HSE06 hybrid DFT gives the point defect Na_Zn in ordered Mg0.5Zn0.5O (Pmc21, orthorhombic) (ordered alloy) (remark: a charge may not be stable; a further charge may be stable; not checked against measurements) a maximum stable charge state of 1 e.
r²SCAN+rVV10 with HSE06 band edges gives the point defect Ba_Mo in 2H-molybdenum diselenide (remark: a further charge may be stable) a maximum stable charge state of 1 e and a lowest stable charge state of -2 e.